Calculated properties

According to PBEsol, Si: the Si(001) surface with 1 As, 2 B and 2 H added, structure 71cfc3 has an energy relative to the starting structure of -4.35 eV.